First-principles data

Formula  Functional  Remark  Common logarithm of the rate constant of the forward reaction in s⁻¹ per site, at 200 °C and unit coverages  Common logarithm of the rate constant of the forward reaction in s⁻¹ per site, at 300 °C and unit coverages  Common logarithm of the rate constant of the forward reaction in s⁻¹ per site, at 400 °C and unit coverages  Common logarithm of the rate constant of the back reaction in s⁻¹ per site, at 300 °C and unit coverages
surface step CH3C(C)CH3* + O* → CH3C(C)CH2* + OH* on the (0001) face of ruthenium  harmonic transition-state theory on rev-vdW-DF2  this method missed its lab check on barriers  0.1  2.3  3.9  6.0
surface step HCOOH* + O* → HCOO* + OH* on the (111) face of molybdenum  harmonic transition-state theory on r2SCAN+rVV10//rev-vdW-DF2  the same calculation in rev-vdW-DF2 missed its lab check on barriers  12.8  12.7  12.6  7.8